Calculated properties

TiGeO3 [R-3, #148] | r²SCAN | net magnetization 0.00 μ_B/atom
IrSn2Te [P-3m1, #164] | r2SCAN+rVV10 | net magnetization 0.00 μ_B/atom
SrAgCuGeS4 [I-4] | r2SCAN+rVV10 | net magnetization 0.00 μ_B/atom
CuSc15Ge8Se32 [C2/m] | r2SCAN+rVV10 | net magnetization 0.00 μ_B/atom